Calculated properties

PBEsol+DMFT run on Sc₃Co₂Ga (space group P4/mmm, #123), Ni-on-Co substitution, substitution level 1/8 finished: largest lasting moment of a d shell in the paramagnet = 0.351 μB, largest instantaneous moment of a d shell = 1.447 μB